[LC-ωPBE-D3(BJ)/SMD//B3LYP-D4] HF-mediated Si–N bond cleavage in the Si(NH2)2(OH)-NHSiH3 cluster model of SiN_x in water, 6 additional explicit water molecules, 1 M etchant, associative mechanism (remark: this method missed its lab check; in ωB97M-V/SMD it lies below a neighboring minimum, so is no barrier from that side): Gibbs energy of the sixth transition state relative to the separated reactants, H transfer, 25 °C = -40.2 kJ mol⁻¹